DFT results

With r²SCAN, we obtain for Si at the Σ13 (31-40)[0001] STGB in hcp Ru (area per solute atom of 0.83 nm²) (remark: not checked against measurements; the host has moments that may be an artifact) a solute energy at the fracture surface, left in place after cleavage, relative to substitutional solution in bulk Ru (negative = segregates) of -1.66 eV.